[r2SCAN meta-GGA] Ba4SiP (P4/mmm): density = 4.193 g/cm3, average distance from each atom to its closest neighbor = 3.379 Å, lattice parameter a = 5.550 Å, c lattice constant = 7.823 Å, ⟨d⟩ from the Si site to its 8 NNs = 3.419 Å
[GGA-PBEsol] CaMgTe2 (R-3m) (remark: without LO-TO splitting): highest phonon wavenumber at q = 0 (without LO–TO splitting) = 246 1/cm
[MS0] Ti3MoRu2 (P4/mmm): calculated band gap = 0.00 eV
[GW (G0W0@r2SCAN)] chalcopyrite-type BeSiP2: calculated band gap = 1.94 eV
[GGA-PBEsol] Mg4SnSb (P4/mmm): ħω_p (directional average) = 4.870 eV, free-carrier plasma energy in the ab plane = 4.865 eV, Drude plasma frequency for light polarized along c = 4.881 eV, mean ρ_0 × λ over crystal directions = 16.11 10⁻¹⁶ Ω m², in-plane ρλ product = 16.04 10⁻¹⁶ Ω m², c-axis resistivity–mean free path product = 16.26 10⁻¹⁶ Ω m²
[HSE06 hybrid DFT] Ti2RuZn (P4/mmm), uniaxial [001] strain of -1% (remark: without LO-TO splitting): highest phonon wavenumber at q = 0 (without LO–TO splitting) = 321 1/cm
[HSE06 hybrid DFT] dicobalt nitride (Pnnm) (remark: without LO-TO splitting): highest phonon wavenumber at q = 0 (without LO–TO splitting) = 647 1/cm
[GGA-PBEsol] Zn3CdSSe2Te (Cm): hole effective mass (harmonic mean over directions) = 0.212 mₑ, Hill-averaged shear modulus G_H = 24.08 GPa, E_VRH = 63.64 GPa, Γ-point frequency of the computational cell's topmost phonon branch = 304.4 1/cm, ΔE_mix vs. Cm Zn4SSe2Te and Cm Cd4SSe2Te = 9.048 meV atom⁻¹, Hill-averaged Poisson ratio = 0.322
[HSE06 hybrid DFT] Ag3P11 (Cm): calculated band gap = 1.48 eV
[HSE06 hybrid DFT] beryllium telluride (P4_2/mnm), uniaxial [110] strain of -2%: calculated E_g^dir = 2.708 eV; vs experimental value: unstrained BeTe (F-43m): smallest direct gap = 4.1 eV (298 K)
[HSE06 hybrid DFT] Ca2AuB (R3m), same cell size and shape as Ca2IrB (remark: doubtful): mean Fermi speed = 5.138 10⁵ m/s
[SevenNet-0 (machine-learned potential)] Y4MgZn (P4/mmm): incompressibility = 49 GPa
[HISS] AuAg2 (C2/m): mean atomic volume = 17.6 Å3/atom
[r2SCAN meta-GGA] Ga3Al3P2Sb4 (P3m1), -1.5% uniaxial strain along [11-20]: elastic strain energy = 1.589 meV atom⁻¹, axial stress under uniaxial loading (tensile positive) = -1.420 GPa
[r2SCAN meta-GGA] Zn3SnO (Pm-3m): density of states within about 0.2 eV of the Fermi energy = 0.320 states/eV per atom
[MACE-MPA-0 (machine-learned potential)] Cu3Ir4Pb2 (P-3m1): c11 = 243.3 GPa, c12 = 172.0 GPa, c13 = 139.9 GPa, c33 = 243.8 GPa, c44 = -23.08 GPa